Calculated properties

When tetrakis(dimethylamido)hafnium adsorbed on a full inhibitor layer of iodoethane (bound by EtI → C2H4* + I* + ½ H2; 2.5 per nm²), less one molecule per cell, on pristine Ru(0001) (1.57 nm² surface unit cell) is calculated with r2SCAN+rVV10 (remark: the inhibitors move aside, over an unknown barrier), the shortest distance from the molecule's N to the surface's Ru is 2.21 Å, the shortest distance from the molecule's Hf to the surface's Ru is 2.86 Å, the vertical position of the precursor's Hf atom relative to the topmost non-hydrogen atom of the unperturbed layer, positive above is 0.4 Å and the net Bader charge on the adsorbed molecule is 0.05 e.